First-principles data

Calculations on Cs2K2TeO5 (P42/mnm) (ion: Ag, by: interstitial, directions: 1) with a learned potential (on structures that it relaxed and DFT didn't) yield a migration barrier for interstitial Ag along the easiest path, by a learned potential of 1.10 eV.